Computed values

Q: What does harmonic transition-state theory on rev-vdW-DF2 give for the elementary step Al(CH3)2Cl* → Al(CH3)Cl* + CH3* over the Al termination of RuAl(100) in the presence of preadsorbed fluorine (13.0 atoms/nm²) (1.07 nm² cell) (remark: this method missed its lab check on clean surfaces' barriers; the barrier may be too high, as the path starts above the reactants' lowest state; the surface itself rearranges; the layer rearranges into a higher form than its reference, and a lower one may exist; any barrier to entering the layer is left out; may be too fast, as any rise to the separated fragments isn't counted)?
A: The log10 of the reactive sticking coefficient at 300 °C, neglecting site blocking by the layer is -0.7.

Q: What does r2SCAN molecular dynamics give for one impact of a neutral 25 eV Ar atom on fluorinated monoclinic HfO2(-111), with 18.3 F per nm², after adding 3.1 HF per nm² (incident along the normal, aimed at a point 0.1 Å from the highest Hf atom, on a line that passes 0.82 Å from F 1.7 Å above the top and 0.10 Å from Hf at the top, slab at 0 K, depths below the host's highest atom, negative above it) (remark: the total energy wasn't well conserved; one trajectory, not a mean)?
A: The ΔE_pot at 53 fs is 8.72 eV, the ΔE_pot at 64.9 fs is 8.87 eV, the ΔE_pot at 76.9 fs is 9.49 eV, the ΔE_pot at 88.9 fs is 11.10 eV, the ΔE_pot at 129.1 fs is 10.23 eV and the ΔE_pot at 290.1 fs is 8.24 eV.

Q: What does DD-r2SCAN give for a substitutional Mo impurity at the Sn site (Mo_Sn) in rutile tin(IV) oxide (net spin 0 μB at charge +2 and 1 μB at charge +1)?
A: The trap level Et − Ev (2+/1+) is 1.58 eV and the trap depth Ec − Et (2+/1+) is 2.41 eV.

Q: What does r²SCAN give for vacancy-assisted Sb migration in tantalum(III) nitride in P-6m2 (on Ta's site, paired with a vacancy of Ta) (remark: not checked against measurements)?
A: The Eb(solute–vacancy), with Eb > 0 for attraction is 0.60 eV.

Task: estimate the rev-vdW-DF2 result for the reaction CCHCH2CHCCHCO* → CHCCHCH2CHC* + CO* on Pt(111) (remark: this method missed its lab check).
Answer: activation energy from the adsorbed reactant 1.11 eV

Q: What does HISS give for V_O + N near the interface of a-Al2O3 on bixbyite In2O3(001) (7.3 Å into the bixbyite In2O3 from interface 1) (remark: one site in one model; a metastable level in HSE06; the defect moves or rebonds away from this site; includes a wider rearrangement of the stack; an unsure charge correction; the same calculation in HSE06 missed its lab check)?
A: The +4/+3 transition level above the VBM of bixbyite In2O3 is 2.32 eV.

Q: What does RPBE//rev-vdW-DF2 give for the reaction HI* → H* + I* on Ru(0001) precovered with 1.9 (MeCp) per nm² (1.59 nm² cell) (remark: not checked against measurements)?
A: The reaction energy relative to isolated adsorbed species, without coadsorbate interactions is -2.24 eV.

Task: estimate the r2SCAN ΔSCF on r2SCAN+rVV10 geometries result for a Ni atom (in a molecule with no bond to the surface; bonded to 4 O) of intact adsorbed Ni(acac)2 on α-cristobalite SiO2(101) surface with 4.9 single silanol groups per nm² (coverage 0.61 per nm²) (remark: its lab check passed, but had no case like this; its calibration, in a metal, may not carry over; functionals disagree widely; less sure for a transition metal in a compound).
Answer: binding energy Eb of the nickel 2p3/2 level with respect to the vacuum level of the surface without adsorbates (calibrated to one measured line) 860.56 eV

Task: estimate the PBE0-D3(BJ)/SMD//B3LYP-D4 result for the cleavage by aqueous HCl of the Zr–N bond in a Zr(OH)3-NHZr(OH)3 cluster modeling the oxidized surface of zirconium nitride (3 further explicit waters, etchant at 1 mol/L, its parts already together, a path on which the metal first binds the new group) (remark: this method missed its lab check; the change with temperature is unreliable; the metal has fewer neighbors than in many solids, so may react far more easily than its film; the metal may hold too few waters; ωB97M-V's barriers on metals are below measured ones; forms with a further bridge, which can be much lower, were left out).
Answer: log10 k (Eyring, per bond, k in s⁻¹, 80 °C, 1 M preassociated etchant) 6.7

Task: estimate the LAK on r2SCAN geometries result for a Ga atom (bonded to 5 O at 1.86 to 2.02 Å) (the 2nd highest in coupling of 3 such) in non-crystalline In-Ga oxide of metal composition In:Ga = 1:5 (defect-free, quenched sample 7) (remark: such values missed their lab check; a learned potential made the glass).
Answer: ⁷¹Ga quadrupole coupling constant (C_Q) 10.8 MHz

Task: estimate the HSE06 on r2SCAN+rVV10 geometries result for polar orthorhombic (Pca21) Hf0.5Zr0.5O2 with Sr on 6.25% of the cation sites and compensating vacancies on 3.12% of the O sites ((111) film at -2% biaxial strain, one quasi-random Hf15Zr15Sr2O62 cell, uniform polarization reversal with oxygen crossing the cation planes, through Pbcm).
Answer: theoretical bandgap (at the transition state) 5.07 eV

Task: estimate the r2SCAN with semicore states result for an O atom (bonded to 2 Ga at 1.79 to 1.83 Å) in non-crystalline In-Ga oxide of metal composition In:Ga = 1:2 (defect-free, quenched sample 6) (remark: such values missed their lab check; a learned potential made the glass).
Answer: NQCC C_Q for ¹⁷O 5.56 MHz

Q: What does HSE06-D3(BJ)//r2SCAN+rVV10 give for the etch step *TiCl + HCl(g) → *TiCl-Cl + H (on 1 O) (HCl splitting its H-Cl bond; once the site has reacted with 1 HCl) on bare tetragonal SrTiO3(001), TiO2-ended (1.21 nm² cell) (remark: not checked against measurements; a higher saddle may lie on the way; the saddle covers only a later part of the step; the saddle may be that of another motion)?
A: The reaction barrier with respect to the adsorbed reactant is 0.46 eV and the transition-state energy vs. reactants at infinite separation is -0.47 eV.

Task: estimate the r2SCAN+rVV10 result for La,W-codoped polar orthorhombic ZrO2 (Pca2₁) with 12.5% La and 6.25% W on the cation sites (stress-free, one quasi-random Zr26La4W2O64 cell) (remark: not checked against measurements).
Answer: Hill-averaged bulk modulus 176 GPa and arithmetic mean of the Voigt and Reuss shear moduli 82 GPa

Task: estimate the DD-PBE0 on HSE06 geometries result for Mg on B's site next to interstitial H in BN in F-43m (charge -1, spin 1/2, about C3v symmetry, nucleus: N with 4 B at 1.56 to 1.59 Å, 3.14 Å from the atom with the most spin, mean of 3 alike) (remark: this charge is never the stable one; the sign means little, as η is near 1).
Answer: ¹⁴N nuclear quadrupole coupling constant 0.14 MHz

Task: estimate the optB88-vdW//rev-vdW-DF2 result for the reaction HCHO* → HCO* + H* on Si-terminated ZrSi2(021) (axes c < a < b) (remark: not checked against measurements).
Answer: reaction energy relative to isolated adsorbed species, without coadsorbate interactions 0.20 eV